wurtzite gallium arsenide, Ti atom occupying a Ga lattice site, 1 in 24
functional: EV93
net spin magnetization integrated over the cell: 0.997 μB
maximum atom-resolved spin moment: 0.796 μB

scheelite-type calcium tungstate, Sb atom occupying a W lattice site, 25% Sb
functional: r2SCAN
net spin magnetization integrated over the cell: 1 μB
maximum atom-resolved spin moment: 0.239 μB